r2SCAN+rVV10 gives AlKSbH (P3m1, trigonal) a mass per unit volume of 3.19 g/cc and a cohesive energy of 2.91 eV per atom. r²SCAN gives Rh2RuGe2 (P3m1, trigonal) a mass per unit volume of 10.03 g/cc, a decomposition energy (negative if stable) of 96 meV atom⁻¹, a cohesive energy of 5.34 eV per atom and a DOS at EF of 0.44 per eV per atom. r²SCAN gives V3NiS6 (P-1, triclinic) a mass per unit volume of 4.01 g/cc, a decomposition energy (negative if stable) of 36 meV atom⁻¹, a cohesive energy of 4.65 eV per atom and a DOS at EF of 0.42 per eV per atom. r²SCAN predicts that triclinic magnesium pyroborate has a mass per unit volume of 2.92 g/cc, a decomposition energy (negative if stable) of -21 meV atom⁻¹ and a cohesive energy of 6.18 eV per atom. In experiments on Mg2B2O5 (P-1), the density is 2.92 g/cm³ (triclinic). GGA-PBE predicts that Cu4Sr7S4 (P-3m1, trigonal) has a mass per unit volume of 3.98 g/cc, a decomposition energy (negative if stable) of 22 meV atom⁻¹, a cohesive energy of 3.69 eV per atom and a DOS at EF of 0.22 per eV per atom. rev-vdW-DF2 gives CuTlKCl3 (Cmcm, orthorhombic) a mass per unit volume of 4.45 g/cc and a decomposition energy (negative if stable) of 6 meV atom⁻¹. r²SCAN predicts that Pr2NiAs2 (P63/mmc) has a mass per unit volume of 7.05 g/cc, a decomposition energy (negative if stable) of 46 meV atom⁻¹ and a DOS at EF of 0.28 per eV per atom. r²SCAN predicts that K2GeTeO6 (R3, rhombohedral) has a mass per unit volume of 4.37 g/cc, a decomposition energy (negative if stable) of -2 meV atom⁻¹ and a cohesive energy of 4.14 eV per atom. r²SCAN gives Be2Li4CO2 (P-3m1, trigonal) a mass per unit volume of 2.20 g/cc, a decomposition energy (negative if stable) of 115 meV atom⁻¹ and a cohesive energy of 4.33 eV per atom. r²SCAN predicts that Hf3Cu3Sn3Sb (R3c) has a mass per unit volume of 10.42 g/cc, a decomposition energy (negative if stable) of 82 meV atom⁻¹, a cohesive energy of 4.53 eV per atom and a DOS at EF of 0.04 per eV per atom. GGA-PBEsol gives IrMgSi (Pnma, orthorhombic) a mass per unit volume of 8.87 g/cc and a DOS at EF of 0.37 per eV per atom. r²SCAN predicts that CeCuPb (P63mc) has a mass per unit volume of 9.30 g/cc, a decomposition energy (negative if stable) of 21 meV atom⁻¹, a cohesive energy of 4.04 eV per atom and a DOS at EF of 0.03 per eV per atom. r²SCAN predicts that KSiBO4 (P312, trigonal) has a mass per unit volume of 2.89 g/cc and a cohesive energy of 5.99 eV per atom. r²SCAN predicts that CaGa2O4 (calcium gallate) (P2/c, monoclinic) has a mass per unit volume of 4.88 g/cc and a cohesive energy of 5.15 eV per atom. r²SCAN predicts that Al9Mn2Ba (P6/mmm, hexagonal) has a mass per unit volume of 3.62 g/cc, a decomposition energy (negative if stable) of 36 meV atom⁻¹, a cohesive energy of 3.62 eV per atom and a DOS at EF of 0.26 per eV per atom. r²SCAN gives Ga9Zr3H (P-3m1, trigonal) a mass per unit volume of 7.17 g/cc, a cohesive energy of 3.81 eV per atom and a DOS at EF of 0.29 per eV per atom.